Simulation summary

| formula | space group | case | functional | remark | result |
|---|---|---|---|---|---|
| amorphous SiO₂ surface with 4.1 OH groups per square nanometer | - | reaction O-H* + O-P(NMe2)2* → (O)2P(NMe2)* + HNMe2 (later ligand exchange; following O-H* + P(NMe2)3 → O-P(NMe2)2* + HNMe2; the grafted P is bonded to one O of the surface), in-plane supercell area of 1.45 nm² | RPBE//r²SCAN+rVV10 | r2SCAN+rVV10 missed its lab check on barriers; a lower path may exist; one patch of a glass that a learned potential made | energy barrier 0.97 eV; reverse barrier from the adsorbed products 1.31 eV |
| C | Fd-3m | substitutional sulfur atom next to a carbon interstitial, charge +1, spin 1/2, about C1 symmetry, nucleus: C with 4 C at 1.49 to 1.56 Å, 2.22 Å from the atom with the most spin | r²SCAN on HSE06 geometries | - | local spin population from Voronoi analysis 0.029 electrons |